DFT results

- aqueous conversion of [Co(C6H5O7)(OH)(H2O)2]²⁻ (distorted octahedral, quartet, ligand bound by 1 alcohol OH and 2 carboxyl O, protonated at coordinated alcohol O) to [Co(C6H5O7)(OH)(H2O)]²⁻ (trigonal bipyramidal, quartet, ligand bound by 1 alcohol OH and 2 carboxyl O, protonated at coordinated alcohol O), balanced by liquid water; ligand, in any protonation state: citrate: r²SCAN-D4/SMD//B3LYP-D4 with no outer waters (remark: not checked against measurements) ΔG°(25 °C) -6.6 kJ mol⁻¹
- perovskite SrTiO₃ supercell of 8 formula units with 1 Sr removed and 2 H added interstitially, most favorable arrangement found, cell and ions relaxed, space group Pm, pseudo-cubic axes with a ≤ b ≤ c, monodomain fixed-strain response at 0 K: DFT (LDA) (remark: the same calculation in r2SCAN+rVV10 missed its lab check; the cell is polar, so this may be a frozen ferroelectric's response; omits the quantum motion that keeps real SrTiO3 non-polar) smallest principal component of the static permittivity tensor 41.9, intermediate principal static dielectric constant 114, largest eigenvalue of the static dielectric tensor 142
- reaction Ru(C6H6)(chd)* → Ru(cyclo[CH2CHCHCHCHCH])(C6H6)* + H* on Ru(0001) precovered with 3.8 NH per nm², 1.59 nm² cell, chd: 1,3-cyclohexadiene: harmonic transition-state theory on RPBE//rev-vdW-DF2 (remark: may be too fast, as any rise to the separated fragments isn't counted; the reactant is unbound in this method, so this means little) log10 of the forward rate constant in s⁻¹ at 200 °C 6.1, log10 of the forward rate constant in s⁻¹ at 300 °C 7.2, log10 of the forward rate constant in s⁻¹ at 400 °C 8.0
- La/Ti co-doped HfO₂ (12.5/6.25 cat.%, antipolar o-phase, Pbca) with 3.12% of its O sites vacant for charge balance, stress-free, Hf₂₆La₄Ti₂O₆₂ SQS supercell, one configuration: DFT (r2SCAN) (remark: not checked against measurements) pseudocubic short-axis length 5.080 Å, second-longest pseudocubic lattice parameter 5.162 Å, longest cell edge in the pseudocubic setting 5.255 Å
- N_O defect in melt-quenched amorphous InGaZnO₄ (quench rate: 3 K/ps): DFT (r2SCAN) (remark: a learned potential made the glass; not checked against measurements, and a related check on crystals missed) standard deviation of the (+1/-1) charge transition level over sites 0.23 eV, standard deviation over sites of the (+1/-1) transition level above the valence band maximum 0.24 eV
- Si(100)-2×1 surface saturated with H–Si–Si–NH₂ dimers, all oriented the same way within a row, Si atom (in ClH2Si; bonded to 2 H and Cl, and to N of the surface) of reacted SiH2Cl2 (split into ClH4NSi (with NH2 from the slab, with no bond to the surface) and Cl (on Si)), θ = 0.85 nm⁻²: r²SCAN+rVV10 (remark: other products may be lower) d(Si–H) 1.48 Å, d(Si–Cl) 2.09 Å, adsorbate–substrate bond distance d(Si–N) 1.69 Å, vertical distance above the highest heavy atom of the adsorbate-free surface 2.6 Å
- fluorinated anatase TiO2(101), with 10.3 F per nm², reaction Ti* + F* + CH4(g) → Ti(CH3)* + HF(g) at a top Ti atom (originally bonded to 4 O and 2 F), 1.16 nm² cell: ωB97M-V//r²SCAN+rVV10 (remark: not checked against measurements; a state may be metastable) ligand-uptake reaction energy 1.80 eV
- gas-phase reaction B(OiPr)3 → B(OH)(OiPr)2 + propene: ωB97M(2)//PBE0-D3(BJ) (remark: not checked against measurements) one-step activation enthalpy at 298 K 263.0 kJ mol⁻¹
- zinc-blende SiGe (F-43m), vacancy of Ge next to a vacancy of Si, an ordered alloy, charge -2, spin 1, about Cs symmetry, nucleus: Ge with 3 Si at 2.41 to 2.44 Å, 3.41 Å from the atom with the most spin: hybrid DFT (HSE06) (remark: the isotropic part lacks core polarization) smallest-magnitude principal value of the ⁷³Ge hyperfine tensor -109 MHz, ⁷³Ge principal hyperfine coupling constant of intermediate magnitude -110 MHz, ⁷³Ge principal hyperfine coupling constant (largest in magnitude) -126 MHz
- the gas-phase dissociative electron attachment e⁻ + GaBr3(py) → GaBr3⁻ + pyridine, py: pyridine: r²SCAN-D4//ωB97X-D3(BJ) (remark: not checked against measurements) thermodynamic threshold (T = 0 K) -0.71 eV
- crystalline SiO₂ in the α-cristobalite form, (101) face, with 4.9 F atoms/nm², etch step (*O)2SiF2 + H(g) → (*O)SiHF2 + *O• (H• breaking the Si-O back bond, from the Si side; once the site has reacted with 1 HF), in-plane supercell area: 1.63 nm2: transition-state theory on HSE06-D3(BJ)//r²SCAN+rVV10 with a ωB97M-V cluster correction (remark: r2SCAN+rVV10 missed its lab check on barriers; semilocal DFT tends to lower or remove radicals' barriers) log10 of the gas-surface reaction rate per open site in s⁻¹ at 1 Torr and 25 °C, gas phase as the initial state -41.9, log10 of the gas-surface reaction rate per open site in s⁻¹ at 1 Torr and 250 °C, gas phase as the initial state -21.7, log10 of the gas-surface reaction rate per open site in s⁻¹ at 1 Torr and 600 °C, gas phase as the initial state -11.1
- GaN (wurtzite), Y content 33.3% of cation sites, (0001) monodomain film, in-plane biaxial strain -3%, a single quasi-random Ga₃₂Y₁₆N₄₈ configuration: DFT-PBEsol (remark: the same calculation in r2SCAN+rVV10 missed its lab check) effective thin-film piezoelectric coefficient d33,f (substrate-clamped, along the surface normal) 3.95 pm/V
- first intermediate in the aqueous cleavage of the Si-N bond of Si(NH2)(OH)2-NH2 (a cluster model of silicon nitride) by F⁻, 3 further explicit waters, etchant at 1 mol/L, associative path; at this point: adduct: ωB97M-V/SMD//B3LYP-D4 bond order (Wiberg) of the Si–N linkage to the departing fragment 0.72, intrinsic atomic orbital partial charge on the central silicon atom 1.83 e, charge of the departing N atom in the intrinsic atomic orbital basis -1.01 e, Wiberg bond index of the newly formed Si–F bond 0.44
- AlBrI₂/Al₃Ti(110) (Al-terminated): r²SCAN+rVV10//rev-vdW-DF2 (remark: the same calculation in rev-vdW-DF2 missed its lab check on binding energies) harmonic Gibbs free energy of adsorption at 10 Pa and 200 °C -1.04 eV, harmonic Gibbs free energy of adsorption at 10 Pa and 300 °C -0.77 eV, harmonic Gibbs free energy of adsorption at 10 Pa and 400 °C -0.50 eV
- amorphous 1:1:2 indium-gallium-zinc oxide, O atom (bonded to 1 Ga and 3 Zn; 3.98 Å from the defect) at an O vacancy holding one H (charge -1; as H on metal; the missing O was bonded to 1 Ga and 2 Zn; nearest metals Ga at 1.8 Å, Zn at 2.0 Å, Zn at 2.6 Å, Zn at 3.2 Å and Zn at 3.7 Å): LAK on r²SCAN geometries (remark: such values missed their lab check; a learned potential made the glass; it may ionize in a larger cell; metals trap two of the electrons, and in HSE06 such forms are almost never as stable as charge +1; includes a lasting rearrangement of the glass) C_Q (e²qQ/h) of ¹⁷O -3.18 MHz
- H-loss channel forming SiH(CO)⁻ in DEA to gaseous SiH₂(CO): B2GP-PLYP-D3(BJ)//ωB97X-D3(BJ) (remark: not checked against measurements) thermodynamic threshold (T = 0 K) 1.43 eV